DFT results

SiH2/(2×2)-O/Ru(0001) with a quarter monolayer of hcp-site O (undissociated, 0.99 molecules/nm²) was studied in r2SCAN+rVV10 (remark: a bond of the surface opens), where its min. d(Si–Ru), adsorbate Si to surface Ru equals 2.40 Å, its min. d(H–Ru), adsorbate H to surface Ru equals 1.71 Å, its min. d(Si–O), adsorbate Si to surface O equals 1.63 Å and its largest change in silicon-hydrogen bond length on adsorption equals 0.226 Å.